Simulation summary

Crystal & Case & Method & Remark & Result \\
\hline
Cu_6/m-WO$_{3}$(001) (clean surface) & adsorbed without reacting with the surface & PBEsol & the same calculation in r2SCAN+rVV10 missed its lab check; the flat form isn't level & E(heaped or upright) − E(flat-lying) -0.87 eV \\
a single Al adatom at an A step (with a square microfacet), with Bi in every second site of its edge, of Al(111) & - & r2SCAN+rVV10 & the adatom is metastable, as it's lower once it enters or rearranges the surface; the added element's arrangement is assumed & minimum Al distance at the step's foot 2.70 Å; magnitude of the Hirshfeld-partitioned spin moment at the step foot 0.00 μB \\